Simulation summary

- (010) Au3Sb2 surface in Pbam, #55, 16.8 Å thin film: r2SCAN+SOC (remark: doubtful: it includes the strain energy of another functional's geometry) E_surf 0.5 J m⁻²
- Y3Se2 in R-3c, (10-11) surface, 11.3 Å film: PBEsol E_surf 0.9 J m⁻²
- (11-20) TiNbAlN surface in P-6m2, #187, 4.5 Å thin film: PBEsol E_surf 2.4 J m⁻²
- (10-10) Y3IrNi2Al3 surface in P-62m, #189, 18.1 Å thin film: BLYP (remark: doubtful: it includes the strain energy of another functional's geometry) E_surf 1.3 J m⁻²
- (010) Zr6IrCu5 surface in Cmmm, #65, 20.4 Å thin film: PBEsol (remark: doubtful: the cells may differ in a second way, such as a distortion that only some of them made, so their differences needn't come from the stated change) E_surf 1.8 J m⁻²
- Cs2AgNbS4 in Fddd, (010) surface, 7.0 Å film: r2SCAN+D3(BJ)+SOC (remark: doubtful: it includes the strain energy of another functional's geometry) E_surf 0.3 J m⁻²
- (010) Sc3GeTe2 surface in C2/c, #15, 18.1 Å thin film: PET-OMat-S (machine-learned potential) E_surf 1.2 J m⁻²
- CsTl2NbTe4 in I-42m, (100) surface, 8.2 Å film: MACE-MPA-0 (machine-learned potential) E_surf 0.1 J m⁻²
- (101) La2Y4Sn3O2 surface in I4/mmm, #139, 13.7 Å thin film: HSE06 (remark: doubtful: it includes the strain energy of another functional's geometry) E_surf 1.0 J m⁻²
- (110) Rh2NiAl surface in Fm-3m, #225, 8.3 Å thin film: HISS (remark: doubtful: it includes the strain energy of another functional's geometry) E_surf 1.7 J m⁻²
- (0001) Mg2YAs2 surface in P-3m1, #164, 13.7 Å thin film: BEEF-vdW (remark: doubtful: it includes the strain energy of another functional's geometry) E_surf 0.7 J m⁻²
- (111) Ni6Zn2C surface in Fm-3m, #225, 12.5 Å thin film: r2SCAN E_surf 2.1 J m⁻²
- (10-10) Y3Sb2S surface in P-3m1, #164, 7.2 Å thin film: HSE06 (remark: doubtful: it includes the strain energy of another functional's geometry) E_surf 1.3 J m⁻²
- (101) Sc3Co2Zn surface in P4/mmm, #123, 8.9 Å thin film: MACE-MPA-0 (machine-learned potential) E_surf 1.7 J m⁻²
- (001) BaNiSn surface in P213, #198, 13.7 Å thin film: optB86b-vdW (remark: doubtful: it includes the strain energy of another functional's geometry) E_surf 0.9 J m⁻²
- (010) Zr8CN2 surface in C2/m, #12, 3.8 Å thin film: MS-B86bl (remark: doubtful: it includes the strain energy of another functional's geometry) E_surf 1.9 J m⁻²
- (100) NbNiSi2 surface in P4/nmm, #129, 3.5 Å thin film: r2SCAN E_surf 2.2 J m⁻²
- (010) Ru3GaAl2 surface in Cmmm, #65, 6.3 Å thin film: SevenNet-0 (machine-learned potential) E_surf 2.4 J m⁻²
- (100) Al3P2Sb surface in Imm2, #44, 12.1 Å thin film: r2SCAN+D4 (remark: doubtful: it includes the strain energy of another functional's geometry) E_surf 0.9 J m⁻²
- (100) Zr5FePt2 surface in Pbam, #55, 10.7 Å thin film: HSE06 (remark: doubtful: it includes the strain energy of another functional's geometry) E_surf 1.6 J m⁻²
- (101) Sr4Zn surface in I4/m, #87, 3.7 Å thin film: PBEsol E_surf 0.5 J m⁻²
- WMo2Cr in F-43m, (110) surface, 4.3 Å film: r2SCAN (remark: doubtful) E_surf 3.0 J m⁻²
- (010) CoPdAu2Sn4 surface in C2/m, #12, 8.3 Å thin film: HSE06 (remark: doubtful: it includes the strain energy of another functional's geometry) E_surf 1.0 J m⁻²
- K2HgGeSe4 in I-42m, (100) surface, 11.9 Å film: PBEsol E_surf 0.2 J m⁻²